r²SCAN predicts that hexagonal Mn3Ge [P63/mmc] has a ρ_calc of 7.22 g/cc, a formation energy ΔEcp relative to the most competing phases of 36 meV per atom, a cohesive energy Ec of 3.51 eV atom⁻¹ and a DOS(EF) of 0.59 per eV per atom.
r²SCAN gives HfIr2B2 [Cc, monoclinic] a ρ_calc of 16.22 g/cc, a formation energy ΔEcp relative to the most competing phases of 37 meV per atom and a cohesive energy Ec of 7.35 eV atom⁻¹.
r²SCAN gives Y2Mo3O12 [R-3c, rhombohedral] a ρ_calc of 2.95 g/cc, a formation energy ΔEcp relative to the most competing phases of 9 meV per atom and a cohesive energy Ec of 6.20 eV atom⁻¹. In the lab, Y2Mo3O12 (tetragonal, P-421m) shows a density of 4.79 g/cm³.
r²SCAN predicts that Y4ON3 [Pm-3m] has a ρ_calc of 5.97 g/cc, a formation energy ΔEcp relative to the most competing phases of 14 meV per atom, a cohesive energy Ec of 6.51 eV atom⁻¹ and a DOS(EF) of 0.15 per eV per atom.
r²SCAN+rVV10 gives AgAuSb2Te2 [Cc] a ρ_calc of 8.02 g/cc and a formation energy ΔEcp relative to the most competing phases of 31 meV per atom.
r²SCAN+U predicts that MnSnO3 [Pnma] has a ρ_calc of 6.41 g/cc and a formation energy ΔEcp relative to the most competing phases of 28 meV per atom.
r²SCAN gives Hf2BeB3 [Fmmm, orthorhombic] a ρ_calc of 10.49 g/cc, a formation energy ΔEcp relative to the most competing phases of 7 meV per atom, a cohesive energy Ec of 6.73 eV atom⁻¹ and a DOS(EF) of 0.20 per eV per atom.
r²SCAN gives Li2AgTaTe4 [P-42m, tetragonal] a ρ_calc of 5.30 g/cc, a formation energy ΔEcp relative to the most competing phases of 52 meV per atom and a cohesive energy Ec of 3.48 eV atom⁻¹.
r²SCAN+rVV10 predicts that KAlSn5 [P1] has a ρ_calc of 4.82 g/cc, a formation energy ΔEcp relative to the most competing phases of 45 meV per atom and a cohesive energy Ec of 3.26 eV atom⁻¹.
r²SCAN gives Bi2O2(TeO3) [Cm] a ρ_calc of 7.93 g/cc, a formation energy ΔEcp relative to the most competing phases of 66 meV per atom and a cohesive energy Ec of 3.83 eV atom⁻¹. Experiment gives Bi2O2(TeO3) (smirnite, Aem2) a density of 7.78 g/cm³ (specific gravity).
r²SCAN predicts that VW4Mo4 [Fmmm] has a ρ_calc of 13.94 g/cc, a formation energy ΔEcp relative to the most competing phases of 7 meV per atom, a cohesive energy Ec of 6.61 eV atom⁻¹ and a DOS(EF) of 0.39 per eV per atom.
r²SCAN gives Na2InGaSn4 [I-42d, tetragonal] a ρ_calc of 5.11 g/cc, a formation energy ΔEcp relative to the most competing phases of 7 meV per atom and a cohesive energy Ec of 2.76 eV atom⁻¹.